Calculated properties

At the PBE against the same mixture level, LaCuC (space group P42/mmc) (compare: mixture) shows an energy in PBE above the mixture of its competing phases of 152 meV per atom.